With vdW-DF3-opt1, we obtain for stannite ZnCu₂SiTe₄ a theoretical gap between filled and empty levels of 0.145 eV.
Calculations on a Mn_Zn center (site 4 of 5) in Zn₅CdO₆ (Pm) (on 1 of 10 sublattice sites) with HSE06 yield a theoretical gap between filled and empty levels of 1.107 eV, a net spin moment of the cell of 5 μB and a largest spin moment on one atom of 4.225 μB.
With HSE06, we obtain for Ge substituting for Al (site 4 of 4) in InAl2P3 (P3m1) (1 in 16) a theoretical gap between filled and empty levels of 0.000 eV.
Calculations on a Se_Te center (4-fold site) in Tl₂Te₃ (C2/m) (on 1 of 18 sublattice sites) with HSE06 yield a theoretical gap between filled and empty levels of 0.000 eV.
With PBEsol, we obtain for a F_O center (5-fold site) in CrLiRbO₄ (P6₃) (on 1 of 24 sublattice sites) (remark: doubtful: the cell's symmetry or starting geometry may have kept it from a lower structure) a theoretical gap between filled and empty levels of 0.000 eV.
Calculations on a neutral Liᵢ center in ordered WS₀.₅Se₁.₅ (Imm2) (calculated in a cell of 24 atoms) with rVV10 yield a theoretical gap between filled and empty levels of 0.000 eV.
With PBEsol, we obtain for P substituting for N in Hf2N2Se (P63/mmc) (1 in 16) a theoretical gap between filled and empty levels of 0.153 eV and a theoretical widest gap near the Fermi level of 0.232 eV.
Calculations on a neutral V_Zr center in ZrBi₂SrO₆ (R3) (calculated in a cell of 40 atoms) with r2SCAN+D3(BJ) yield a theoretical gap between filled and empty levels of 1.025 eV.